{"formula": "δ-ZnCl2(100)", "case": "reaction Zn* + 2 Cl* + HNMe2(g) → Zn vacancy + ZnCl(NMe2)(g) + HCl(g) at a top Zn atom (originally bonded to 4 Cl), 1.82 nm² cell", "xc": "rev-vdW-DF2//r2SCAN+rVV10", "remark": "r2SCAN+rVV10 missed its lab check on which materials etch", "total reaction energy per atom removed [eV]": 3.38}
{"formula": "amorphous Al2O3 with 7.2 F per nm²", "case": "reaction Al* + 3 F* + 2 HBr(g) → Al vacancy + AlFBr2(g) + 2 HF(g) at a top Al atom (originally bonded to 2 O and 2 F), 1.11 nm² cell", "xc": "HSE06-D3(BJ)//r2SCAN+rVV10", "remark": "r2SCAN+rVV10 missed its lab check on which materials etch; one patch of a glass that a learned potential made; the surface is metastable, as it has a lower form", "total reaction energy per atom removed [eV]": 3.48}
{"formula": "AlF3 (amorphous)", "case": "reaction Al* + 3 F* + 2 HNMe2(g) → Al vacancy + AlF(NMe2)2(g) + 2 HF(g) at a top Al atom (originally bonded to 5 F), 1.39 nm² cell", "xc": "ωB97M-V//r2SCAN+rVV10", "remark": "r2SCAN+rVV10 missed its lab check on which materials etch; one site of one small amorphous model", "total reaction energy per atom removed [eV]": 6.15}
{"formula": "bulk MgCl2", "sg": "R-3m", "case": "etch reaction MgCl2(s) + N2H4(g) → MgCl2(N2H4)(g)", "xc": "r2SCAN+rVV10", "total reaction energy per atom removed [eV]": 1.31}